- cubic Sr$_{4}$NiRu$_{3}$O$_{12}$ [Im$\bar{3}$m]: r2SCAN+U shortest Ru–O distance 1.91 Å, shortest Ni–O distance 2.02 Å, shortest Sr–O distance 2.78 Å
- monoclinic Sr$_{4}$Pd$_{2}$In$_{3}$ [C2/m]: DFT-r2SCAN C$_{46}$ -6.4 GPa